First-principles data

| Crystal | Symmetry | System | Theory | Remark | Common logarithm of the vacancy content per matrix atom that puts half of the B in B–vacancy complexes at 100 °C | Common logarithm of the vacancy content per matrix atom that puts half of the B in B–vacancy complexes at 400 °C | Common logarithm of the vacancy content per matrix atom that puts half of the B in B–vacancy complexes at 800 °C |
|---|---|---|---|---|---|---|---|
| HfC | Fm-3m | B trapped at a vacancy of C | PBEsol on rescaled r²SCAN geometries | not checked against measurements | -36.7 | -20.1 | -12.5 |
| MoP | P-6m2 | B trapped at a vacancy of P | r²SCAN+rVV10 on rescaled r²SCAN geometries | not checked against measurements | -61.2 | -34.1 | -21.5 |